First-principles data

| crystal | case | method | remark | PL band width W(0 K) for electron capture by the -1 state [eV] | emission bandwidth at 0 K for hole capture by a center of charge -2 [eV] |
|---|---|---|---|---|---|
| ferroelectric orthorhombic hafnium oxide | O-site C (C_O), 4-fold Hf-coordinated O site, mean distance 2.18 Å, total magnetic moment 1 μB for q = -1 and 0 μB for q = -2 | DFT-HSE06 | such values missed their lab check | 0.50 | 0.48 |